Computed values

formula  symmetry  case  functional  remark  result
β-silicon nitride  -  Mg-for-Si substitution adjacent to an O-for-N substitution, charge +1, spin 1, on the N site with 3 Si at a mean 1.74 Å, about C1 symmetry, nucleus: N with 3 Si at 1.74 to 1.77 Å, 2.84 Å from the atom with the most spin  HSE06  -  ¹⁴N Fermi contact hyperfine constant 3.47 MHz; ¹⁴N anisotropic hyperfine constant b (A∥ = a + 2b) 2.79 MHz; ¹⁴N NQCC -1.36 MHz; ηQ 0.03; ∫(ρ↑ − ρ↓) dV over the atom's Voronoi cell 0.097 electrons; spin-up minus spin-down s occupation in the atom's PAW sphere 0.004 electrons
CoCp2 adsorbed on bare AlN(10-10)  -  undissociated, 1.08 molecules/nm²  r2SCAN+rVV10  partly dissociated, with a bond stretched by over 18%; a dense layer's value rather than a lone molecule's; at best metastable, as a reacted form is lower in r2SCAN+rVV10  E_def(surface) 1.62 eV; deformation energy of the adsorbate 3.89 eV; interaction energy of the strained adsorbate and surface in the distortion/interaction analysis -7.72 eV; non-local van der Waals contribution to the adsorption energy -0.78 eV
As dangling bond with one As, one Ga and one In back-bond near the Al₂O₃/As-terminated In₀.₅Ga₀.₅As(001) interface  -  1.3 Å into the In0.5Ga0.5As from interface 1, the upper As-terminated (001) face of In0.5Ga0.5As against Al2O3, total charge 0, reaction: As-H + H2O → As-OH + H2  r2SCAN+rVV10  one path at one site in one model; an end point may not be fully relaxed; more than one step, with one saddle converged; the path dips below its end; not checked against measurements  activation energy of the reverse reaction 1.17 eV
the gas-phase reaction Sn(Me-amd)2 → Sn(Me-amd) + Me-amd  -  Me-amd: N,N'-dimethylacetamidinato  ωB97M-V//PBE0-D3(BJ)  not checked against measurements  bond-breaking enthalpy at 298 K 300.7 kJ mol⁻¹; Gibbs free energy change of the reaction at 298 K and 1 bar 245 kJ mol⁻¹; Gibbs free energy change of the reaction at 500 K and 1 bar 203 kJ mol⁻¹; Gibbs free energy change of the reaction at 700 K and 1 bar 162 kJ mol⁻¹
interstitial H near the interface of monoclinic HfO2(001) on amorphous SiO2  -  6.3 Å into the amorphous SiO2 from interface 1, bonded to 1 O at charge +1, bonded to 1 Si at charge -1, Fermi level at the VBM of monoclinic HfO2, against H2 molecules  HISS  one site in one model; its depth differs with its charge; not checked against measurements  E^f (q = -1) 6.40 eV
dimolybdenum nitride  I4₁/amd, no. 141  suspended (001)-oriented film, 0.79 nm in thickness,, 12-layer slab  r²SCAN  not checked against measurements  energy ΔE above the bulk crystalline phase (T = 0 K) 0.336 eV per atom; excess energy per unit nominal surface area at 0 K 1.78 J m-2
amorphous InGaZnO4 of low density (5.53 g/cm³)  -  Ga atom (bonded to 4 O; 3.80 Å from the defect) at interstitial H (charge -1; as H on metal; nearest metals Zn at 1.7 Å, Zn at 1.7 Å, Ga at 3.3 Å, Zn at 3.5 Å and In at 3.7 Å)  r²SCAN  such values missed their lab check; a learned potential made the glass; usually not the lowest form at this charge  NQCC C_Q for Ga-71 -11.1 MHz; asymmetry parameter η of the electric field gradient tensor 0.25
SiHF₂ adsorbate on a Ni/Si-terminated NiSi(010) slab (bulk axes b < a < c)  -  -  rev-vdW-DF2  -  Bader net charge Q_ads -0.19 e; work function shift on adsorption at 1 adsorbate per 1.16 nm² 0.34 eV; highest harmonic wavenumber of the adsorbate 1563 cm-1
gaseous FeBr(CO)2  -  name: bromodicarbonyliron  ωB97X-D3(BJ)  a ground state's spin is unsure  zero-point energy correction 0.422 eV; harmonic wavenumber of the lowest-frequency vibration 40 cm-1; largest harmonic wavenumber 2218 cm-1
aqueous cleavage of the Si-O bond of SiF3-OSi(CH3)3 (a cluster model of a silylated oxide or low-k film) by HF  -  associative attack at 1 molar etchant, with 3 more water molecules included explicitly  ωB97M-V/SMD//B3LYP-D4  this method missed its lab check; the change with temperature is unreliable  Gibbs free energy of activation ΔG‡ at 80 °C for the greatest climb from the reactants or any previously reached minimum 54.5 kJ mol⁻¹; lg(k/s⁻¹) per bond from Eyring theory at 80 °C and c(etchant) = 1 mol/L 4.8
Cl-terminated Si(001)-(2×1)  -  neutral Ga atom on Si's site, 2.36 nm² supercell  HSE06-D3(BJ)//r2SCAN+rVV10  r2SCAN+rVV10 missed its lab check; its electronic state is in doubt  E(layer 6) − E(layer 9) -0.02 eV; segregation energy from the ninth atomic layer to the top atomic layer, with that site's Cl gone to the gas as ½ Cl2 (negative if favourable) 1.29 eV
AlF3 adsorbed on Mo(111)  -  -  RPBE//rev-vdW-DF2  the same calculation in rev-vdW-DF2 missed its lab check on binding energies  ΔG_ads (harmonic approximation, 200 °C, 10 Pa) -1.22 eV; ΔG_ads (harmonic approximation, 300 °C, 10 Pa) -0.97 eV; ΔG_ads (harmonic approximation, 400 °C, 10 Pa) -0.71 eV
L10 TiGa  P4/mmm, no. 123  -  RPBE + Boltzmann transport  the same calculation in r2SCAN missed its lab check  phonon-limited electron mean free path at 295 K along the a axis, calculated as ρλ divided by the phonon-limited resistivity 6.37 nm; electron mean free path λ along c at 295 K, from the ρλ product and the phonon-limited resistivity 4.08 nm; current-weighted electron MFP along a at 295 K 6.72 nm; c-axis electron mean free path at 295 K (current-weighted average) 5.47 nm
decomposition of surface-bound SiBrN(CH₃)₂ to surface-bound N(CH₃)₂ and SiBr on silicon-terminated Mo₃Si(110)  -  -  optB88-vdW//rev-vdW-DF2  not checked against measurements  ΔE of reaction with adsorbates at infinite separation 0.36 eV
bare TiN(100)  -  reaction phenol → C6H5O* + H* (by C-H scission, on the surface's metal atoms), 1.16 nm² cell  r2SCAN+rVV10  this method missed its lab check on barriers  transition-state energy relative to the adsorbed state 1.47 eV; ETS relative to the separated reactants 0.35 eV
CH₂C(CH)OH* on Ru(0001)  -  -  rev-vdW-DF2  -  closest C(ads)–Ru(surf) contact 2.06 Å; closest H(ads)–Ru(surf) contact 1.97 Å; maximum C-H bond length within the adsorbate 1.15 Å; maximum C-C bond length within the adsorbate 1.46 Å; intramolecular C–O bond length of the adsorbed species 1.36 Å; intramolecular O–H bond length of the adsorbed species 0.98 Å
HfZrO4  Pc  vacancy of O next to interstitial H, polar orthorhombic phase, Hf and Zr in alternate (001) planes, charge +1, on the O site with 2 Hf at 2.04 to 2.14 Å and 1 Zr at 2.17 Å, atom: Zr with 6 O at 2.03 to 2.23 Å and 1 H at 2.26 Å, 2.3 Å from the defect  r2SCAN ΔSCF  such values missed their lab check, which had only other elements; the H fills the vacancy  Zr 3d core-level shift relative to the perfect crystal 0.15 eV; initial-state Zr 3d binding-energy shift with respect to the pristine crystal 0.21 eV; core-hole screening component of the zirconium 3d XPS chemical shift vs. the defect-free crystal -0.06 eV
a-InGaZnO (In:Ga:Zn = 4:2:3) with one O atom replaced by F  -  O site originally coordinated by Zn (2.08 Å) and three In (2.11, 2.18 and 2.21 Å)  DD-PBE0  a learned potential made the glass; not checked against measurements; one site in one model  (-1/+1) CTL below the CBM -0.60 eV
(2×1)-reconstructed Ge(100) carrying one Cl on every dimer atom  -  etch step (*Ge)GeCl3 + *Ge-Cl → *Ge-*Ge + GeCl4(g), where the two that stay were already bonded before the step (GeCl4 leaving, with a neighbour's Cl; once the site has reacted with 2 Cl2), 1.28 nm² supercell  HSE06-D3(BJ)//r2SCAN+rVV10  r2SCAN+rVV10 missed its lab check on desorption; includes the strain of a crowded layer  ΔEr for forming the separated products -0.19 eV
uncharged aqueous species [Zr(C₃H₄O₃)(OH)₂(H₂O)₃]  -  distorted pentagonal bipyramidal, singlet, ligand bound by 1 alcohol O and 1 carboxyl O; ligand, in any protonation state: L-lactate  B3LYP-D4/C-PCM with no outer waters  -  oxygen–hydrogen bond length for the most positive hydrogen 0.971 Å; zero-point energy 446.9 kJ mol⁻¹; CN_Zr 7
ethylenediamine-promoted hydrolytic cleavage of the Si–N bond of Si(NH₂)₂F-NHSiH₃ (a cluster representing silicon nitride) in water  -  associative attack at 1 molar etchant, with 3 more water molecules included explicitly  ωB97M-V/SMD//B3LYP-D4  this method missed its lab check  electronic energy of INT3 (adduct) relative to the separated reactants -59.6 kJ mol⁻¹; relative electronic energy of TS4 (Si–N bond breaking, separated reactants set to zero) -44.1 kJ mol⁻¹; relative electronic energy of the product complex (separated reactants set to zero) -113.1 kJ mol⁻¹
romarchite (tin monoxide)  -  interstitial H atom, in the q = +1 charge state  r²SCAN  -  Bader charge on a single O atom at 1.0 Å from the defect centre -1.34 e; mean QTAIM charge q(Sn) of 3 atoms 2.5 Å from the centre of the defect 1.33 e; Bader charge on a single Sn atom at 2.6 Å from the defect centre 1.32 e; mean QTAIM charge q(O) of 2 atoms 2.7 Å from the centre of the defect -1.31 e; Bader charge on a single O atom at 3.0 Å from the defect centre -1.31 e; mean QTAIM charge q(Sn) of 2 atoms 3.3 Å from the centre of the defect 1.32 e
cubic diamond (carbon)  -  substitutional S, charge +2, atom: C with 3 C at 1.54 Å and 1 S at 1.70 Å, 1.7 Å from the defect  PBEsol ΔSCF on r2SCAN geometries  such values missed their lab check  C 1s core-level shift relative to the perfect crystal 2.82 eV
isolated neutral Al–Re atom pair  -  lowest-energy state found, with respect to the isolated atoms  scalar-relativistic ωB97M-V  not checked against measurements; lacks spin-orbit coupling, which matters here  interatomic potential at 0.9 Å 179.0 eV; interatomic potential at 1 Å 114.2 eV; interatomic potential at 1.1 Å 73.28 eV; interatomic potential at 1.2 Å 47.60 eV; interatomic potential at 1.3 Å 31.27 eV; interatomic potential at 1.4 Å 20.43 eV